Calculated properties

formula & system & method & remark & quadrupole coupling C_Q of ¹⁷O [MHz] \\
\hline
low-density non-crystalline InGaZnO₄ (mass density 5.53 g/cm³) & O atom (bonded to 1 In, 2 Ga and 1 Zn; 3.29 Å from the defect) at an O vacancy (charge 0; the missing O was bonded to 2 In, 1 Ga and 1 Zn; nearest metals Zn at 1.5 Å, Ga at 1.6 Å, In at 2.3 Å, In at 2.6 Å and Zn at 3.8 Å) & LAK on r2SCAN geometries & such values missed their lab check; a learned potential made the glass; the sign means little, as η is near 1 & -2.62 \\